{"compound": "Zn(AsF₆)₂ (zinc hexafluoroarsenate)", "space_group": "P1̄", "method": "r²SCAN+rVV10", "elastic stiffness C24 [GPa]": -0.7, "elastic stiffness C25 [GPa]": 0.4, "elastic stiffness C26 [GPa]": 1.2, "elastic stiffness C34 [GPa]": -0.3, "elastic stiffness C35 [GPa]": -3.0, "elastic stiffness C36 [GPa]": 2.7}
{"compound": "Zn₃Ir₂Y", "space_group": "P6/mmm", "method": "DFT (r2SCAN)", "elastic stiffness C11 [GPa]": 240, "elastic stiffness C12 [GPa]": 106, "elastic stiffness C13 [GPa]": 94.7, "elastic stiffness C33 [GPa]": 266, "elastic stiffness C44 [GPa]": 25.5}
{"compound": "NiCoTi₄P₂", "space_group": "Pm", "method": "DFT (r2SCAN)", "elastic stiffness C11 [GPa]": 335, "elastic stiffness C12 [GPa]": 122, "elastic stiffness C13 [GPa]": 102, "elastic stiffness C22 [GPa]": 269, "elastic stiffness C23 [GPa]": 148, "elastic stiffness C33 [GPa]": 241}
{"compound": "Sn₄Ag₄Nd₃", "space_group": "Immm", "method": "DFT (r2SCAN)", "elastic stiffness C11 [GPa]": 135, "elastic stiffness C12 [GPa]": 58.4, "elastic stiffness C13 [GPa]": 43.3, "elastic stiffness C22 [GPa]": 122, "elastic stiffness C23 [GPa]": 47.8, "elastic stiffness C33 [GPa]": 142}
{"compound": "C₁₀H₈ClMnN₃O₂", "space_group": "P1̄", "method": "r²SCAN+rVV10", "elastic stiffness C44 [GPa]": 2.4, "elastic stiffness C55 [GPa]": 5.1, "elastic stiffness C66 [GPa]": 6.3, "elastic stiffness C14 [GPa]": -0.3, "elastic stiffness C15 [GPa]": 2.2, "elastic stiffness C16 [GPa]": -2.5}
{"compound": "Zn₄O₉As₂", "space_group": "P2₁/c", "method": "DFT (r2SCAN)", "elastic stiffness C11 [GPa]": 190, "elastic stiffness C12 [GPa]": 77.0, "elastic stiffness C13 [GPa]": 94.2, "elastic stiffness C22 [GPa]": 126, "elastic stiffness C23 [GPa]": 77.0, "elastic stiffness C33 [GPa]": 179}
{"compound": "Ti4Ta2Ga3C3", "space_group": "C2/c", "method": "DFT (r2SCAN)", "elastic stiffness C46 [GPa]": 0.3}
{"compound": "Au₂Mn₄CN", "space_group": "P3̄m1", "method": "DFT (r2SCAN)", "elastic stiffness C11 [GPa]": 213, "elastic stiffness C12 [GPa]": 83.6, "elastic stiffness C13 [GPa]": 91.8, "elastic stiffness C33 [GPa]": 236, "elastic stiffness C44 [GPa]": 66.4, "elastic stiffness C14 [GPa]": -3.6}
{"compound": "Ir₂Ti", "space_group": "C2/m", "method": "DFT (r2SCAN)", "elastic stiffness C44 [GPa]": 208, "elastic stiffness C55 [GPa]": 138, "elastic stiffness C66 [GPa]": 196, "elastic stiffness C15 [GPa]": 22.2, "elastic stiffness C25 [GPa]": 5.6, "elastic stiffness C35 [GPa]": -43.7}
{"compound": "CrCoTe₄", "space_group": "P2/m", "method": "r²SCAN+rVV10", "elastic stiffness C11 [GPa]": 46.6, "elastic stiffness C12 [GPa]": 30.8, "elastic stiffness C13 [GPa]": 33.5, "elastic stiffness C22 [GPa]": 105, "elastic stiffness C23 [GPa]": 32.9, "elastic stiffness C33 [GPa]": 87.2}
{"compound": "OsPr₂NaO₆", "space_group": "P2₁/c", "method": "DFT (r2SCAN)", "elastic stiffness C46 [GPa]": -0.4}
{"compound": "PtSc₂Si₃", "space_group": "Fmmm", "method": "DFT (r2SCAN)", "elastic stiffness C11 [GPa]": 147, "elastic stiffness C12 [GPa]": 49.0, "elastic stiffness C13 [GPa]": 52.2, "elastic stiffness C22 [GPa]": 292, "elastic stiffness C23 [GPa]": 138, "elastic stiffness C33 [GPa]": 289}
{"compound": "PtIrLa", "space_group": "Imma", "method": "DFT (r2SCAN)", "elastic stiffness C44 [GPa]": 79.8, "elastic stiffness C55 [GPa]": 78.1, "elastic stiffness C66 [GPa]": 53.7}
{"compound": "CoP₂O₆ (cobalt metaphosphate)", "space_group": "C2/c", "method": "r²SCAN+U", "elastic stiffness C46 [GPa]": -11.4}
{"compound": "perovskite-type Rh₃LaB", "method": "DFT (r2SCAN)", "elastic stiffness C11 [GPa]": 303, "elastic stiffness C12 [GPa]": 113, "elastic stiffness C44 [GPa]": 55.9}
{"compound": "Ca₃SrBa₂Te₆", "space_group": "C2/m", "method": "r²SCAN+rVV10", "elastic stiffness C46 [GPa]": -5.2}